When orthorhombic Ni7Pt2Fe3 (Pmmm, no. 47) is calculated with MACE-MPA-0 (machine-learned potential), the lowest zone-center optical phonon frequency (negative if imaginary) is 83.74 cm⁻¹.
We ran rigid-ion Morse (force field) on trigonal ordered Mg0.5Zn0.5O (P3m1, no. 156) (-3% uniaxial strain along [0001]) and found that its lowest zone-center optical phonon frequency (negative if imaginary) is 149.2 cm⁻¹.
When MgZr2N3Cl (P4/mmm) is calculated with PBEsol, the lowest zone-center optical phonon frequency (negative if imaginary) is 65.07 cm⁻¹.
When tetragonal RuZnSrO4 (I4mm, no. 107) is calculated with MACE-MPA-0 (machine-learned potential), the lowest zone-center optical phonon frequency (negative if imaginary) is -201.4 cm⁻¹.